DFT results

[GGA-PBEsol] monoclinic HfO2, arsenic interstitial, charge +3: As–O distance (4th nearest O atom) = 2.41 angstrom, bond-stretching force constant k between As and its 4th closest O atom = -0.6 eV/Å², d(As–Hf) to the closest Hf atom = 2.46 angstrom, spring constant for stretching between arsenic and the closest hafnium atom = 17.0 eV/Å²